Simulation summary

## silicon, Cr_i-B_Si pair, charge 0, spin 5/2, about C3v symmetry, nucleus: Si with 1 B at 2.16 Å, 3 Si at 2.37 to 2.46 Å and 1 Cr at 2.59 Å, 2.59 Å from the atom with the most spin, mean of 3 alike
DD-PBE0 on HSE06 geometries results
Voronoi atomic spin population ρ: 0.074 electrons

## amorphous InGaO_x (In/Ga = 1/2), Ga atom (neighbours O at 1.89, 1.95, 1.98, 2.03 and 2.05 Å; nearest metal Ga at 3.02 Å; 1.79 Å from the defect) at an O vacancy (charge +1; the missing O was bonded to 1 In and 3 Ga; nearest metals Ga at 1.8 Å, Ga at 1.8 Å, Ga at 2.3 Å, In at 2.8 Å and Ga at 3.1 Å)
r2SCAN meta-GGA results
remark: not checked against measurements; a learned potential made the glass; this method's Ga and In couplings were 30 to 70% too small in two measured radicals; the isotropic part lacks core polarization; this form is never the stable one in HSE06
isotropic hyperfine coupling a_iso of gallium-69: 344 MHz
principal ⁶⁹Ga hyperfine coupling constant of smallest magnitude: 326 MHz
⁶⁹Ga hyperfine principal value (intermediate in magnitude): 327 MHz
largest-magnitude principal value of the ⁶⁹Ga hyperfine tensor: 380 MHz

## an isolated pair of neutral Hg and Tl atoms, lowest electronic state found, relative to the separate atoms
scalar-relativistic PBE0 results
remark: not checked against measurements; lacks spin-orbit coupling, which matters here
E_int at R = 2 Å: 5.929 eV
E_int at R = 2.2 Å: 2.329 eV
E_int at R = 2.4 Å: 0.772 eV
E_int at R = 2.6 Å: 0.119 eV
E_int at R = 2.8 Å: -0.130 eV

## bare α-Al2O3(0001), ordered monolayer of the thiol C8H18S (R-SH → RS* + H*, R = octyl, H* on a surface anion), 2.56 molecules per nm², 1 per cell
r²SCAN+rVV10 on rev-vdW-DF2 geometries results
remark: not checked against measurements
reaction energy per molecule relative to the uncoated surface and gas-phase molecules (negative = favorable): -2.19 eV

## La2Ni5C3 [P4/mbm], r2SCAN structure
HSE06 hybrid DFT results
(ρ₀λ)_a, constant mean free path: 78.5 ×10⁻¹⁶ Ω m²
product of bulk resistivity and electron mean free path for current along c, with constant mean free path: 67.6 ×10⁻¹⁶ Ω m²
resistivity-mean free path product ρλ in the constant-λ approximation (from the orientationally averaged conductivity): 74.5 ×10⁻¹⁶ Ω m²

## amorphous multicomponent oxide with In, Ga and Zn cations in a mole ratio of 3:2:1, O atom (bonded to 2 Ga and 1 Zn; 3.99 Å from the defect) at an O vacancy (charge 0; the missing O was bonded to 2 In and 2 Ga; nearest metals In at 1.9 Å, Ga at 2.2 Å, In at 2.3 Å, Ga at 2.4 Å and In at 2.9 Å)
HSE06 on r²SCAN geometries results
remark: such values missed their lab check; a learned potential made the glass; the sign means little, as η is near 1
¹⁷O C_Q: -4.22 MHz

## clean (110) surface of molybdenum, reaction C4H4N* + H2 → pyrrole + H* at a full inhibitor layer of pyrrole (bound by pyrrole → C4H4N* + ½ H2; 4.6 per nm²), 10 Pa gas pressure, 1.54 nm² cell
transition-state theory on optB88-vdW//r²SCAN+rVV10 results
remark: r2SCAN+rVV10 missed its lab check on layers' densities and losses; a higher saddle may lie on the way
activation energy for reaction out of the adsorbed state from the Arrhenius equation at 250 °C: 0.75 eV
log k (base 10, k in s⁻¹) for the surface reaction from the adsorbed state at 250 °C: 3.7
log10(k_rev/s⁻¹) at 250 °C: 3.2
log10 of the reactive uptake coefficient at 250 °C: -9.0

## gas-phase reaction AlHMe2 + H2O → AlHMe(OH) + CH4
PBE0-D3(BJ) results
absolute value of the TS imaginary frequency: 1215 cm⁻¹
breaking O-H bond length in the transition state: 1.185 Å
breaking Al-C bond length in the transition state: 2.127 Å
forming C-H bond length in the transition state: 1.485 Å
forming Al-O bond length in the transition state: 1.888 Å